At the r2SCAN+rVV10 level, amorphous Hf48Ba40Ti12 oxide (remark: a learned potential made the glass) shows a harmonic heat capacity at 100 K of 0.150 J/(g K), a harmonic heat capacity at 150 K of 0.207 J/(g K), a harmonic heat capacity at 200 K of 0.249 J/(g K), a harmonic heat capacity at 250 K of 0.279 J/(g K), a harmonic heat capacity at 300 K of 0.301 J/(g K) and a harmonic heat capacity at 400 K of 0.329 J/(g K).
According to r2SCAN meta-GGA, Co–Ta metallic glass (81 at.% Co and 19 at.% Ta) (remark: a learned potential made the glass) has a harmonic heat capacity at 100 K of 0.180 J/(g K), a harmonic heat capacity at 150 K of 0.234 J/(g K), a harmonic heat capacity at 200 K of 0.260 J/(g K), a harmonic heat capacity at 250 K of 0.275 J/(g K), a harmonic heat capacity at 300 K of 0.283 J/(g K) and a harmonic heat capacity at 400 K of 0.292 J/(g K).
According to r2SCAN+rVV10, a-Ge–Sb–Te–Se (21 at.% Ge, 10 at.% Sb, 9 at.% Te and 60 at.% Se) (remark: a learned potential made the glass) has a harmonic heat capacity at 500 K of 0.284 J/(g K) and a harmonic heat capacity at 600 K of 0.285 J/(g K).
According to r2SCAN meta-GGA, Fe–Ta–B metallic glass (57 at.% Fe, 20 at.% Ta and 23 at.% B) (remark: a learned potential made the glass) has a harmonic heat capacity at 100 K of 0.165 J/(g K), a harmonic heat capacity at 150 K of 0.224 J/(g K), a harmonic heat capacity at 200 K of 0.261 J/(g K), a harmonic heat capacity at 250 K of 0.284 J/(g K), a harmonic heat capacity at 300 K of 0.300 J/(g K) and a harmonic heat capacity at 400 K of 0.319 J/(g K).
According to r2SCAN+rVV10, a-Zn-In-O (cation ratio Zn:In = 54:46) (remark: a learned potential made the glass) has a harmonic heat capacity at 100 K of 0.197 J/(g K), a harmonic heat capacity at 150 K of 0.280 J/(g K), a harmonic heat capacity at 200 K of 0.341 J/(g K), a harmonic heat capacity at 250 K of 0.385 J/(g K), a harmonic heat capacity at 300 K of 0.416 J/(g K) and a harmonic heat capacity at 400 K of 0.453 J/(g K).
According to r2SCAN+rVV10, amorphous tantalum tungsten germanium oxide (W/(Ta+W+Ge) = 0.25, Ge/(Ta+W+Ge) = 0.19) (remark: a learned potential made the glass) has a harmonic heat capacity at 100 K of 0.139 J/(g K), a harmonic heat capacity at 150 K of 0.202 J/(g K), a harmonic heat capacity at 200 K of 0.251 J/(g K), a harmonic heat capacity at 250 K of 0.288 J/(g K), a harmonic heat capacity at 300 K of 0.317 J/(g K) and a harmonic heat capacity at 400 K of 0.355 J/(g K).
According to r2SCAN+rVV10, amorphous silicon aluminum phosphorus oxide (Al/(Si+Al+P) = 0.28, P/(Si+Al+P) = 0.2) (remark: a learned potential made the glass) has a harmonic heat capacity at 500 K of 0.972 J/(g K) and a harmonic heat capacity at 600 K of 1.04 J/(g K).
At the r2SCAN meta-GGA level, Fe–Co–W–P metallic glass (66 at.% Fe, 14 at.% Co, 10 at.% W and 10 at.% P) (remark: a learned potential made the glass; some cells are partly ordered) shows a harmonic heat capacity at 100 K of 0.203 J/(g K), a harmonic heat capacity at 150 K of 0.273 J/(g K), a harmonic heat capacity at 200 K of 0.310 J/(g K), a harmonic heat capacity at 250 K of 0.331 J/(g K), a harmonic heat capacity at 300 K of 0.343 J/(g K) and a harmonic heat capacity at 400 K of 0.356 J/(g K).
According to r2SCAN+rVV10, a-As–Te–Se (23 at.% As, 41 at.% Te and 36 at.% Se) (remark: a learned potential made the glass) has a harmonic heat capacity at 500 K of 0.251 J/(g K) and a harmonic heat capacity at 600 K of 0.252 J/(g K).
At the r2SCAN+rVV10 level, a-SiYON (22.9 at.% Si, 14.6 at.% Y, 51.8 at.% O and 10.6 at.% N) (remark: a learned potential made the glass) shows a harmonic heat capacity at 500 K of 0.705 J/(g K) and a harmonic heat capacity at 600 K of 0.742 J/(g K).
At the r2SCAN+rVV10 level, amorphous aluminum lanthanum oxide (Al0.54La0.46O1.5) (remark: a learned potential made the glass) shows a harmonic heat capacity at 100 K of 0.189 J/(g K), a harmonic heat capacity at 150 K of 0.281 J/(g K), a harmonic heat capacity at 200 K of 0.352 J/(g K), a harmonic heat capacity at 250 K of 0.407 J/(g K), a harmonic heat capacity at 300 K of 0.449 J/(g K) and a harmonic heat capacity at 400 K of 0.504 J/(g K).
According to r2SCAN+rVV10, amorphous aluminum boron calcium silicon oxide (B/(Al+B+Ca+Si) = 0.31, Ca/(Al+B+Ca+Si) = 0.17, Si/(Al+B+Ca+Si) = 0.08) (remark: a learned potential made the glass) has a harmonic heat capacity at 100 K of 0.284 J/(g K), a harmonic heat capacity at 150 K of 0.447 J/(g K), a harmonic heat capacity at 200 K of 0.584 J/(g K), a harmonic heat capacity at 250 K of 0.699 J/(g K), a harmonic heat capacity at 300 K of 0.793 J/(g K) and a harmonic heat capacity at 400 K of 0.932 J/(g K).